Simulation summary

A15 Nb3Os in Pm-3n, cubic by DFT-r2SCAN -> E_f -0.31 eV/atom
Pd4Cu2Ga in P1, triclinic by DFT-r2SCAN -> E_f -0.30 eV/atom
Cs6AuBr3F2 in C2/m, monoclinic by r²SCAN+rVV10 -> number of 5p electrons per cesium atom in filled states 6.0, mean energy of the filled cesium 5p states measured from the valence band edge -7.50 eV, number of 5d electrons per gold atom in filled states 9.9, mean energy of the filled gold 5d states measured from the valence band edge -1.35 eV, number of 4p electrons per bromine atom in filled states 5.8, mean energy of the filled bromine 4p states measured from the valence band edge -1.39 eV
La6Sb3AsP2 in C2/m, monoclinic by r²SCAN+rVV10 -> zz component of the As electric-field-gradient tensor in its principal axis system -0.60 ×10²¹ V/m², electric field gradient asymmetry η at the arsenic nucleus 0.76, As quadrupolar coupling constant CQ (absolute value) 4.49 MHz, highest ν_NQR(As) 2.45 MHz, zz component of the P electric-field-gradient tensor in its principal axis system -0.29 ×10²¹ V/m², electric field gradient asymmetry η at the phosphorus nucleus 0.39
ZnIn2GaSn2 in Ibam, orthorhombic by DFT-r2SCAN -> DOS at EF with SOC 0.44 per eV per atom
BaPdSnGe2 in I4mm, tetragonal by DFT-r2SCAN -> DOS at EF with SOC 0.34 per eV per atom
CeOs2 in Fd-3m by DFT-HSE06 -> calculated VBM–CBM gap 0.00 eV [measured: band gap 0 eV (C15 (MgCu2 type), a metal, no gap)]
YRhAl5 in P4/mmm, tetragonal by DFT-r2SCAN -> shear elastic modulus 72.8 GPa, Young's modulus 176 GPa, Poisson's ratio ν 0.21, density 4.31 g/cc, K 102 GPa, universal anisotropy 0.09